Simulation summary

[PET-MAD-S 1.6 (machine-learned potential)] Al3GaAs2Sb2 (Pm): shear modulus (Hill average) = 33.23 GPa, Young's modulus (Hill average) = 83.77 GPa, highest zone-centre vibration of the computed cell = 368.1 cm⁻¹, energy of mixing from Ga2AsSb and Al2AsSb in the R3m structure = 2.237 meV/atom, Poisson's ratio (Hill average) = 0.261, Vickers hardness (empirical estimate) = 5.018 GPa
[MACE-MPA-0+D3(BJ) (machine-learned potential)] Mg₂ZnCdCl₈ (P1̄): shear modulus (Hill average) = 15.73 GPa, Young's modulus (Hill average) = 39.75 GPa, highest zone-centre vibration of the computed cell = 307.8 cm⁻¹, energy of mixing from MgCdCl4 and MgZnCl4 in the C2/m structure = 3.590 meV/atom